Computed values

| Formula | Symmetry | Case | Functional | Remark | Result |
|---|---|---|---|---|---|
| Ru2Al3 | I4/mmm | O migration by the interstitial mechanism, in the fastest direction, within the (001) plane, under 1 bar each of H2O and H2, as if the solution stayed dilute and no compound formed | PBEsol + harmonic transition-state theory on rescaled r2SCAN geometries and vibrations | not checked against measurements | log10 permeability in atoms/(m·s) at 100 °C -1.0; log10 permeability in atoms/(m·s) at 400 °C 8.6; log10 permeability in atoms/(m·s) at 800 °C 13.2 |
| (10-14) facet of CoCl2 | - | reaction Co* + 2 Cl* + 2 C2H6(g) → Co vacancy + Co(C2H5)2(g) + 2 HCl(g) at a top Co atom (originally bonded to 5 Cl), 1.49 nm^2 surface supercell | RPBE//r2SCAN+rVV10 | r2SCAN+rVV10 missed its lab check on which materials etch; another spin state is close in energy | overall reaction energy per removed atom 4.46 eV |
| gas-phase reaction AsCl3 + NH3 → AsCl2(NH2) + HCl | - | - | transition-state theory on PBE0-D3(BJ) | not checked against measurements; the saddle lies below the separated products; the barrier from the reactants' complex may be much higher | log10 of the pseudo-first-order rate constant in s⁻¹ at 100 Pa of co-reactant and 200 °C 0.1; log10 of the pseudo-first-order rate constant in s⁻¹ at 100 Pa of co-reactant and 300 °C 0.6; log10 of the pseudo-first-order rate constant in s⁻¹ at 100 Pa of co-reactant and 400 °C 0.9 |
| Ni(iPr-amd)2 adsorbed on Al/Ni-terminated NiAl(110) precovered with 7.3 CH3 per nm² | - | 1.64 nm² cell, iPr-amd: N,N'-diisopropylacetamidinate | optB88-vdW//rev-vdW-DF2 | the same calculation in rev-vdW-DF2 missed its lab check on clean surfaces; it binds differently on the clean surface | ΔΔE_ads vs. clean surface (positive = weaker binding) 0.92 eV |